First-principles data

Crystal; Space group; Theory; Result
3R-MoS2; #160; HSE06; computed Eg 1.4 eV
SrVO2(PO4); #14; r2SCAN; "shear modulus μ 38 GPa; E 100 GPa"